Computed values

When the gas-phase reaction [GaH2Me]2 → 2 GaH2Me is calculated with r²SCAN-D4//PBE0-D3(BJ) (remark: not checked against measurements), the Δ_dissH(298 K) is 114.0 kJ mol⁻¹.